DFT results

DFT (LDA) gives ordered BeAl0.5Ga0.5SiN3 (P1, No. 1) an energy of mixing ΔE_mix (reference states: BeAlSiN3 and BeGaSiN3, both in space group Cc) of 1.500 meV atom⁻¹.
SevenNet-0 (machine-learned potential) gives CeSnS4 (P4/mmm, No. 123) (remark: doubtful: the cell and its end members may not have kept one structure) an energy of mixing ΔE_mix (reference states: CeS2 and SnS2, both in space group Fm-3m) of 41.35 meV atom⁻¹.
DFT (LDA) gives MgYSn2 (1 0 0) (I4/mmm, No. 139) (film 9.0 angstroms in thickness) (remark: doubtful) a D(E) averaged from about 0.2 eV below to about 0.2 eV above E_F of 0.702 states/eV per atom.
HISS predicts that a neutral copper-on-platinum antisite (Cu_Pt) in Pt2NiCu5 (Pmmm, No. 47) (supercell of 32 atoms) has a D(E) averaged from about 0.4 eV below to about 0.4 eV above E_F of 0.333 states/eV per atom.
rev-vdW-DF2 gives antimony-site arsenic (As_Sb) (next to 4 Ca and 8 Sb) in CaSb2 (Fddd, No. 70) (1/16 substitution) (remark: doubtful) a D(E) averaged from about 0.4 eV below to about 0.4 eV above E_F of 0.310 states/eV per atom.
SG4 predicts that a (010) slab of Y7Pd2S2 (≈15-Å-thick layer with the outermost Y substituted by Bi, indices in the ordered crystal's lattice basis) has an electron work function of 4.25 eV.
BEEF-vdW gives bismuth-site tungsten (W_Bi) in La8Bi3Te4Se (R-3m, No. 166) (1/6 substitution) a D(E) averaged from about 0.4 eV below to about 0.4 eV above E_F of 0.673 states/eV per atom.
DFT-HSE06 predicts that indium-site cadmium (Cd_In) (site 1 of 3) in In3Ga3As2Sb4 (P3m1, No. 156) (1/9 substitution) has a computed gap between the highest occupied and lowest unoccupied levels of 0.000 eV.
MS-B86bl gives NbW4Mo (P3m1, No. 156) a D(E) averaged from about 0.2 eV below to about 0.2 eV above E_F of 0.388 states/eV per atom.
MS1 predicts that Li2AlGaTe2Se2 (P1) has a computed band gap of 2.53 eV.
HISS gives aluminum-site gallium (Ga_Al) in TaIr3Al2 (P4/mmm, No. 123) (1/8 substitution) a D(E) averaged from about 0.4 eV below to about 0.4 eV above E_F of 0.251 states/eV per atom.
r²SCAN+D4 gives the neutral cadmium vacancy (V_Cd) (site 5 of 5) in Mg2Cd5STe6 (Cm, No. 8) (28-atom supercell, referenced to the pure elements) (remark: doubtful: it includes the strain energy of another functional's geometry) a formation enthalpy of 3.35 eV.
v2-sregTM gives a neutral Si-on-Rh antisite (5-fold site) in MgRh6Si4 (P-6m2) (33-atom cell) a D(E) averaged from about 0.4 eV below to about 0.4 eV above E_F of 0.343 states/eV per atom.
BEEF-vdW gives PtCoGe (11-20) (P3m1, No. 156) (film 8.1 angstroms in thickness) a D(E) averaged from about 0.2 eV below to about 0.2 eV above E_F of 0.853 states/eV per atom, a DOS spin polarization near E_F of -43.67 % and a largest local magnetic moment (spin contribution) of 1.583 Bohr magnetons.
DFT-HSE06 predicts that the neutral phosphorus vacancy (V_P) (site 2 of 5) in AlB5P5As (Pm, No. 6) (supercell of 24 atoms) has a computed gap between the highest occupied and lowest unoccupied levels of 0.000 eV.
DFT-r2SCAN predicts that the neutral copper vacancy (V_Cu) (site 3 of 3) in Mg4IrCu3 (P4/mmm, No. 123) (supercell of 32 atoms) has a D(E) averaged from about 0.4 eV below to about 0.4 eV above E_F of 0.360 states/eV per atom.